DFT results

- GePbCSn in P3m1, (112̄0) facet, 4.0 Å film: PBEsol ionisation energy 4.49 eV